First-principles data

[BEEF-vdW] Ti₄SnGeAs₂Te₄ in I4̄2m: DOS near EF (about ±0.4 eV) = 0.619 states/eV per atom
[r2SCAN] Ga₇NSb₆ in I4̄m2, on the lattice of Ga7NAs6: DOS near EF (about ±0.4 eV) = 0.083 states/eV per atom
[HSE06] Pd10MgZn in C2/m: DOS near EF (about ±0.4 eV) = 0.784 states/eV per atom
[PBEsol] ScMnFe₃Co in R3m: DOS near EF (about ±0.4 eV) = 0.956 states/eV per atom, spin polarisation in the vicinity of the Fermi level = 5.45 %, G_VRH = 81.67 GPa, E_VRH = 209.9 GPa, max. Γ phonon freq. (computed cell) = 393.9 1/cm, maximum spin magnetic moment on a single atom = 3.357 μ_B